DFT results

gas-phase silylation Pt(CH$_3$)$_2$(cod) + SiHCl$_3$ → Pt(SiCl$_3$)(CH$_3$)(cod) + CH$_4$, cod: 1,5-cyclooctadiene
functional: transition-state theory with Eckart tunneling on ωB97M-V//ωB97X-D3(BJ)
remark: not checked against measurements
log10 of the bimolecular rate constant in cm³/(molecule·s) at 100 °C (high-pressure limit): -24.3
log10 of the bimolecular rate constant in cm³/(molecule·s) at 200 °C (high-pressure limit): -22.5
log10 of the bimolecular rate constant in cm³/(molecule·s) at 300 °C (high-pressure limit): -21.4
log10 of the bimolecular rate constant in cm³/(molecule·s) at 400 °C (high-pressure limit): -20.6